Task: estimate the SevenNet-l3i5 (machine-learned potential) result for ZrTiNb4Cd2 intermetallic [Pmmm] (2:2 superlattice).
Answer: E_f 0.1 eV per atom

Task: estimate the HSE06 result for BaSrMgZnSi2 [Pm] (2:2 superlattice) (remark: doubtful: it includes the strain energy of another functional's geometry).
Answer: E_f -0.4 eV per atom